LDA run on RuWCrN3 in P3m1, trigonal finished: N(E) within ~0.2 eV of EF = 0.577 states/eV per atom
MS2 run on orthorhombic Ag3Sn finished: N(E) within ~0.2 eV of EF = 0.252 states/eV per atom
LDA run on MnCo in P-6m2, hexagonal finished: N(E) within ~0.2 eV of EF = 1.242 states/eV per atom, average Fermi velocity = 3.317 10⁵ m/s
SCAN run on Sr2RuTaO6 in P4/mmm finished: N(E) within ~0.2 eV of EF = 0.188 states/eV per atom, spin polarization near the Fermi level = -81.94 %, maximum atom-resolved spin moment = 0.784 μ_B